formula & symmetry & case & measured & theory & remark & result \\
\hline
MoNb₂Se₈W & Pmm2, no. 25 & neutral interstitial tungsten, periodic cell with 24 atoms & - & rev-vdW-DF2 & - & average DOS within approximately ±0.4 eV of the Fermi level 0.407 states/eV per atom \\
diamond-cubic Ge & Fd-3m & - & - & PBE+D3 & doubtful & average DOS within approximately ±0.2 eV of the Fermi level 0.025 states/eV per atom \\
IrO₈Ru₂W & P2/m, no. 10 & - & - & DFT-PBEsol & doubtful: it includes the strain energy of another functional's geometry & excess enthalpy over a mechanical mixture of P2/m WRu₃O₈ and P2/m WIr₃O₈ 0.043 meV per atom \\
ordered SiAs₀.₅P₀.₅ & - & atomically thin sheet & - & HSE03 & doubtful & ionization potential 6.0 eV \\
Ge₂Si₄Ta₂Ti & C222, no. 21 & - & - & DFT-PBEsol & - & average DOS within approximately ±0.4 eV of the Fermi level 0.286 states/eV per atom \\
S₃SeTeZn₅(010) surface & Imm2, no. 44 & t_film = 5.9 Å & - & DFT-PBEsol & - & E_surf 0.5 J m⁻² \\
TiGaAl & I41md & - & - & DFT-PBEsol & - & unit-cell edge length a 3.897 angstrom; unit cell dimension c 24.12 angstrom \\
Ga2AlAs3 & Imm2 & (100) surface, 8.1 Å film & - & MACE-MPA-0 (machine-learned potential) & - & E_surf 0.6 J m⁻² \\
Ti2NO & R-3m & - & - & DFT (LDA) & - & average DOS within approximately ±0.2 eV of the Fermi level 0.404 states/eV per atom; mean Fermi speed 5.365 10⁵ m/s \\
In2PSb & R-3m & (11-20) surface, 8.0 Å film & - & DFT-PBE & - & average DOS within approximately ±0.2 eV of the Fermi level 0.421 states/eV per atom \\
Cs2NaTaS4 & Fddd & - & - & DFT-PBEsol & - & E_f -1.2 eV/atom \\
AuNi(001) surface & C2/m, no. 12 & t_film = 8.6 Å & - & EAM (force field) & - & E_surf 1.3 J m⁻² \\
alpha′-Ag3In & Pm-3m & (111) surface, 9.8 Å film & - & LDA (VWN) & doubtful: it includes the strain energy of another functional's geometry & E_surf 1.0 J m⁻² \\
Ga(0001) surface & R3̄m, no. 166 & t_film = 6.1 Å & Ga (phase not stated): work function 4.2 eV (polycrystal or average over low-index faces) & DFT-r2SCAN & doubtful & work function φ 4.1 eV \\
hexagonal CdSe(101̄0) surface & - & t_film = 15.2 Å & bulk CdSe (P63mc): band gap 1.7 eV (300 K) & MS2 & - & calculated band gap 1.3 eV \\
zinc blende CdTe & F4̄3m, no. 216 & - & band gap 1.44 eV (cubic, direct) & DFT (LDA) & - & calculated band gap 0.7 eV \\
tetragonal HfO₂(100) surface & - & t_film = 7.1 Å & - & DFT (LDA) & - & ionization potential 6.2 eV \\
Cd₄SSeTe₂(112̄0) surface & R3m, no. 160 & t_film = 8.8 Å & - & DFT-PBEsol & - & E_surf 0.2 J m⁻² \\
C₅NbTa₂V₂(010) surface & Immm, no. 71 & t_film = 8.8 Å & - & DFT-PBE & - & work function φ 3.8 eV \\
GaInSSe & R3m, no. 160 & - & - & PBE+D3(BJ) & - & unit-cell edge length a 3.802 angstrom; unit cell dimension c 24.17 angstrom \\
CGeSi₂ & P6₃mc, no. 186 & - & - & RPBE & - & average DOS within approximately ±0.4 eV of the Fermi level 0.213 states/eV per atom \\
rutile-type O₂Si(110) surface & - & t_film = 9.0 Å & O2Si (phase not stated): mean surface energy 0.287 J/m² (surface free energy in vacuo) & PBE+D3(BJ) & doubtful: it includes the strain energy of another functional's geometry & E_surf 1.6 J m⁻² \\
rock salt MnO & Fm3̄m, no. 225 & - & ordered moment 4.7 μB (rock-salt, for Mn) & DFT-PBEsol & not the ground state & average DOS within approximately ±0.4 eV of the Fermi level 0.510 states/eV per atom; DOS spin polarization near EF 25.53 %; largest single-site spin moment (m_max) 4.124 μB \\
GaInSb₂Se₄Te₂ & Cm, no. 8 & - & - & PBE+D3(BJ) & - & E_f -0.3 eV/atom \\
Al₃In₅P₂Sb₆ & Pm, no. 6 & - & - & DFT-PBEsol & - & compression modulus 49 GPa \\
AgAlTe₂ & P3m1, no. 156 & - & - & PET-MAD-S 1.6 (machine-learned potential) & - & shear modulus (VRH average) 9.19 GPa; polycrystalline Young's modulus (Hill) 25.76 GPa; elastic tensor component C11 59.54 GPa; elastic tensor component C12 37.28 GPa; elastic tensor component C13 30.31 GPa; elastic tensor component C33 76.69 GPa \\
Pt₅SbSi & P4/mmm, no. 123 & platinum-site iridium (11-fold site), 5% Ir substitution & - & DFT (LDA) & - & unit-cell edge length a 3.933 angstrom; unit cell dimension c 7.102 angstrom; mean dopant–neighbour distance over the 2 closest atoms 2.431 angstrom; relative change in volume per atom -0.183 % \\
Al₂Ga₄N₃P₃ & P3m1, no. 156 & - & - & DFT-HSE06 & doubtful: the step to a band edge, which was taken from another method's bands, may not hold here & calculated energy of the lowest unoccupied state relative to the highest occupied state 0.000 eV \\
GeS₂Sb₂Te₂ & R3m, no. 160 & - & - & rev-vdW-DF2 & - & calculated band gap 0.5 eV \\
ordered Hf₀.₅Ti₀.₅Si & Pmc2₁, no. 26 & - & - & SevenNet-0 (machine-learned potential) & - & atomic volume 16 Å³/atom \\
Al₂LaO₆Y & R32, no. 155 & - & - & DFT-HSE06 & - & calculated band gap 6.2 eV \\
ordered Mo₀.₂₅W₀.₇₅O₃ & Im3̄m, no. 229 & - & - & DFT-PBEsol & doubtful: the gap is so narrow that the bands may be inverted & me* 0.21 mₑ \\